r²SCAN+SOC gives the barium zinc silicide Ba2ZnSi3 (No. 69) a density of states within about 0.4 eV of the Fermi energy of 0.391 states/eV per atom.

DFT (LDA) gives a neutral O-site vacancy (v_O) (5-fold site) in BaLi2MnO8V2 (No. 147) (42-atom supercell) (remark: doubtful) a calculated maximum bandgap in the neighbourhood of the Fermi energy of 0.953 eV.

B1WC predicts that a substitutional Fe impurity at the Ti site (FeTi) in geikielite (magnesium titanate) (sublattice concentration 1/8) has a calculated HOMO-LUMO energy gap ΔE_HL of 2.587 eV.

r²SCAN+SOC predicts that a neutral Au antisite on the Mg site (AuMg) in intermetallic MgAu2Bi (No. 123) (32-atom supercell) has a density of states within about 0.4 eV of the Fermi energy of 0.335 states/eV per atom.